Calculated properties

- CuTaO3 (P21/c), no spin: r²SCAN+U+rVV10 V/N 12 Å³/atom
- AgTiF<sub>7</sub> (P2/c, no. 13): DFT-HSE06 calculated energy gap 2.8 eV
- Mg<sub>2</sub>RhAuSb<sub>2</sub>(110) surface (I-42d, no. 122): DFT-r2SCAN non-dissociative H<sub>2</sub> adsorption energy with the r2SCAN functional -0.07 eV
- PbTe<sub>23</sub>S<sub>11</sub>O<sub>80</sub>(SO<sub>4</sub>) (P1, no. 1): r²SCAN+rVV10 V/N 14 Å³/atom
- W<sub>3</sub>NiGa<sub>2</sub>C (Fd-3m, no. 227): DFT-PBEsol formation energy from the elements -0.2 eV/atom
- lithium tungstate (Li<sub>2</sub>WO<sub>4</sub>) (P-1, no. 2): DFT-r2SCAN ρ<sub>calc</sub> 5.03 g cm⁻³, formation energy with respect to competing phases 25 meV/atom, cohesive energy E<sub>c</sub> 5.61 eV/atom
- TiVO<sub>4</sub> (P2/m, no. 10): r²SCAN+U V/N 11 Å³/atom
- Cs2Cu3Se4 (C2/m): DFT-r2SCAN V/N 27 Å³/atom
- YTi<sub>5</sub>Pt<sub>5</sub>AuSnGe<sub>5</sub> (Pmm2, no. 25): DFT-r2SCAN K<sub>0</sub> 147 GPa
- MgNb<sub>7</sub>V<sub>7</sub>AsO<sub>32</sub> (P1, no. 1): r²SCAN+U K<sub>0</sub> 222 GPa
- Ba<sub>2</sub>HfNbC<sub>2</sub>ON (Pmma, no. 51): DFT-r2SCAN magnetic moment 0.0 μ_B/atom
- VCo<sub>3</sub>Cu (R-3m, no. 166): DFT-r2SCAN V/N 11 Å³/atom
- Ba<sub>2</sub>SrAgAsTe<sub>2</sub>(10-14) surface (P6<sub>3</sub>/mmc, no. 194): r²SCAN+rVV10 surface energy per unit area 0.7 J/m2
- Cs<sub>6</sub>RhPd<sub>23</sub>Te<sub>12</sub> (Cm, no. 8): DFT-r2SCAN G-modulus 16 GPa, modulus of elasticity 42 GPa
- FeB-type zirconium monosilicide: DFT-PBEsol calculated energy gap 0.0 eV; vs lab value: band gap = 0 eV (B27, metallic, no gap)
- NiMnF8 (P-421m): r²SCAN+rVV10 ρ<sub>calc</sub> 4.07 g cm⁻³, formation energy with respect to competing phases 23 meV/atom, cohesive energy E<sub>c</sub> 3.64 eV/atom
- SrCa<sub>4</sub>O<sub>4</sub>(O<sub>2</sub>) (I4/mmm, no. 139): DFT-r2SCAN formation energy from the elements -2.9 eV/atom
- CaHgTe2 (C2/m): r²SCAN+rVV10 V/N 34 Å³/atom
- Ca2CuAu2 (C2/c): DFT-r2SCAN V/N 22 Å³/atom
- Nb<sub>4</sub>Sb<sub>3</sub>Se<sub>4</sub>S<sub>4</sub> (P-1, no. 2): r²SCAN+rVV10 formation energy from the elements -0.9 eV/atom
- Sc<sub>2</sub>Ga<sub>4</sub>O<sub>9</sub> (P6<sub>3</sub>/mcm, no. 193): DFT-HSE06 smallest HSE06 direct gap between the first and second conduction bands near the band edge (up to 5 eV) 1.14 eV
- CsGdO<sub>2</sub> (R-3m, no. 166): DFT-HSE06 calculated energy gap 4.0 eV
- In17PaMo2TcO36 (P1): DFT-r2SCAN formation energy from the elements -1.9 eV/atom
- V2Ge2C (P63/mmc): DFT-r2SCAN V/N 13 Å³/atom